Simulation summary

HSE06 gives Ru₂Pd₂SbAs [P4̄m2, #115] a K_0 of 184 GPa.